low-density amorphous structure of InGaZnO4 at 5.24 grams per cubic centimetre, H atom (of a hydroxyl; nearest O at 0.966 and 2.39 Å; its O has Zn at 1.96 Å (which has 4 O), In at 2.13 Å (5 O)) at interstitial H (charge +1; as a hydroxyl; nearest metals Zn at 2.5 Å, In at 2.7 Å, Ga at 3.2 Å, Ga at 3.4 Å and Zn at 3.5 Å) | HSE06 on r2SCAN geometries (remark: such values missed their lab check, which had only other elements; a learned potential made the glass) | nuclear quadrupole coupling constant C_Q of ²H 0.303 MHz | electric field gradient asymmetry parameter 0.03